Calculated properties

We ran DFT (PBEsol) on PtPdCo₆Zr₈ in P2/m, No. 10 (remark: doubtful) and found that its formation energy is -0.4 eV per atom.
When Nb3Si2 in P4/mbm is calculated with SCAN (remark: doubtful: the average over energy may be far from the value at the Fermi level itself, and can even change the other way), the density of states within about 0.2 eV of the Fermi level is 0.623 states/eV per atom.
We ran DFT (PBEsol) on NiNb₂ in Fmmm, No. 69 (remark: without LO-TO splitting) and found that its highest zone-center phonon frequency is 237 cm⁻¹.
We ran ωB97X on HgCdBeSe₃ in P3m1, No. 156 (+1% (0001) biaxial strain, out-of-plane dimension fixed) and found that its calculated smallest direct gap is 5.553 eV.